RbBiFe2O5 (Cmc21) by r2SCAN+rVV10, an upper bound -> E_nonpolar − E_polar 59.5 meV/atom, barrier height ΔE for switching the polarization from +P to −P 59.5 meV/atom